Task: estimate the PET-MAD-S 1.6 (machine-learned potential) result for PbCdSn2Te4 in Pmmm, orthorhombic.
Answer: maximum phonon frequency at Γ (simulation cell) 114.8 cm⁻¹

Task: estimate the DFT (PBEsol) result for Hg3Zn4Se7 in R3, rhombohedral.
Answer: volume per atom 24.9 Å^3/atom

Task: estimate the HSE06 hybrid DFT result for Ba3Al2MoO9 in P-3m1, trigonal (at p = 4 GPa).
Answer: lowest optical phonon frequency at Γ (imaginary shown as negative) 103.7 cm⁻¹

Q: What does r2SCAN meta-GGA give for SrIrGa3 in I4mm, tetragonal?
A: The theoretical density is 7.975 g/cm3, the mean nearest-neighbour distance is 2.631 Å, the lattice parameter along the a axis is 4.398 Å, the c is 10.53 Å and the mean Ir-site bond distance (CN = 5) is 2.485 Å.